DFT-r2SCAN gives CuAu4Si in P4/mmm a plasma frequency of 7.42 eV, a rms Fermi velocity of 10.2 ×10⁵ m/s, a resistivity times mean free path of 9.49 ×10⁻¹⁶ Ω m², a lowest plasma frequency of 6.81 eV, a highest plasma frequency of 7.71 eV and a resistivity times mean free path along best axis of 8.94 ×10⁻¹⁶ Ω m². DFT-r2SCAN gives Ni2MnGe in #63 a plasma frequency of 4.24 eV, a rms Fermi velocity of 5.43 ×10⁵ m/s, a resistivity times mean free path of 15.6 ×10⁻¹⁶ Ω m², a lowest plasma frequency of 3.63 eV, a highest plasma frequency of 5.23 eV and a resistivity times mean free path along best axis of 10.1 ×10⁻¹⁶ Ω m². DFT-r2SCAN gives Ti6RuAs2 in #189 a plasma frequency of 2.55 eV, a rms Fermi velocity of 2.14 ×10⁵ m/s, a resistivity times mean free path of 18.8 ×10⁻¹⁶ Ω m², a lowest plasma frequency of 1.88 eV, a highest plasma frequency of 3.52 eV and a resistivity times mean free path along best axis of 10.5 ×10⁻¹⁶ Ω m². DFT-r2SCAN predicts that TiNb6Au in #38 has a plasma frequency of 5.20 eV, a rms Fermi velocity of 4.93 ×10⁵ m/s, a resistivity times mean free path of 9.39 ×10⁻¹⁶ Ω m², a lowest plasma frequency of 5.10 eV, a highest plasma frequency of 5.25 eV and a resistivity times mean free path along best axis of 8.91 ×10⁻¹⁶ Ω m². DFT-r2SCAN gives Hf12In3Bi in P4/mmm a plasma frequency of 2.83 eV, a rms Fermi velocity of 3.27 ×10⁵ m/s, a resistivity times mean free path of 21.0 ×10⁻¹⁶ Ω m², a lowest plasma frequency of 2.46 eV, a highest plasma frequency of 3.00 eV and a resistivity times mean free path along best axis of 18.9 ×10⁻¹⁶ Ω m². DFT-r2SCAN gives Sc4PdZn2In in #166 a plasma frequency of 3.68 eV, a rms Fermi velocity of 4.12 ×10⁵ m/s, a resistivity times mean free path of 16.4 ×10⁻¹⁶ Ω m², a lowest plasma frequency of 3.66 eV, a highest plasma frequency of 3.74 eV and a resistivity times mean free path along best axis of 16.1 ×10⁻¹⁶ Ω m². DFT-r2SCAN predicts that AgAuZn5 in #123 has a plasma frequency of 8.37 eV, a rms Fermi velocity of 12.5 ×10⁵ m/s, a resistivity times mean free path of 9.07 ×10⁻¹⁶ Ω m², a lowest plasma frequency of 8.03 eV, a highest plasma frequency of 8.53 eV and a resistivity times mean free path along best axis of 8.84 ×10⁻¹⁶ Ω m². DFT-r2SCAN predicts that La2Au2Zn in #12 has a plasma frequency of 2.76 eV, a rms Fermi velocity of 2.83 ×10⁵ m/s, a resistivity times mean free path of 20.4 ×10⁻¹⁶ Ω m², a lowest plasma frequency of 2.53 eV, a highest plasma frequency of 2.88 eV and a resistivity times mean free path along best axis of 18.8 ×10⁻¹⁶ Ω m².